Calculated properties

[r²SCAN+rVV10] unpassivated Mo(110) surface, reaction Cu(acac)2 → Cu(acac)* + acac* (dissociative adsorption), 1.12 nm² cell (remark: not checked against measurements; a bond of the adsorbed molecule has already changed): adsorption energy before reaction (negative if bound) = -5.87 eV
[harmonic transition-state theory on rev-vdW-DF2] the reaction CFO* → CO* + F* on Ir(100) (remark: this method missed its lab check on barriers): log10 of the forward rate constant in s⁻¹ (200 °C) = 9.0, log10 of the forward rate constant in s⁻¹ (300 °C) = 9.7, log10 of the forward rate constant in s⁻¹ (400 °C) = 10.3, log10 of the backward rate constant in s⁻¹ (300 °C, per site at unit coverages) = 2.1